Simulation summary

InSiTe3 (P-31m), Lu substituting for In, 1 in 6 by SCAN+rVV10 (remark: doubtful: it includes the strain energy of another functional's geometry) → substitutional energy -2.65 eV
ordered K0.6Na0.4I (Immm) by PET-OMAD-S (machine-learned potential) → G_VRH 6.16 GPa, VRH Young's modulus 15.96 GPa, Poisson's ratio (Voigt–Reuss–Hill average) 0.296, polycrystalline longitudinal sound velocity 2.499 km s⁻¹, isotropic aggregate V_S 1.344 km s⁻¹, θ_D^el 131.9 K